Simulation summary

formula & space group & case & functional & remark & result \\
\hline
Ba3TiO5 & No. 215 & - & r²SCAN & - & νH 0.365; polycrystalline P-wave velocity 4.546 km/s; S-wave velocity of the polycrystalline material 2.097 km/s; θD from elastic constants 260.7 K \\
Ba2Mo2PO5 & No. 123 & - & MS-PBEl & - & enthalpy of formation -1.86 eV atom⁻¹ \\
NbMn2O6 & No. 12 & - & rVV10 & - & lowest ω_opt(Γ) (< 0 if imaginary) -49.72 cm⁻¹ \\
Zr4Ir7Ge6 & Im-3m & - & r²SCAN & - & enthalpy of formation -0.86 eV atom⁻¹ \\
ordered Sn0.125Ge0.125Si0.75 & No. 82 & biaxial ε∥ = -1.2%, (100) plane & r²SCAN & - & hole effective mass mh* harmonically averaged over directions 0.196 mₑ; E_strain 3.251 meV/atom; ⟨σ∥⟩ (tension positive) -1.975 GPa \\
antiperovskite Ni3GaC & - & - & GGA-PBEsol & - & cell volume per atom 10.4 Å3/atom \\
Ba4NiAgO8 & No. 65 & ε_[100] = +1%, uniaxial & r²SCAN & - & longest Ba–neighbour distance in the first coordination sphere 2.914 Å; average strain perpendicular to the loading direction -0.267 % \\
CaInI3 & No. 160 & - & AM05 & doubtful & hole effective mass mh* harmonically averaged over directions 2.754 mₑ \\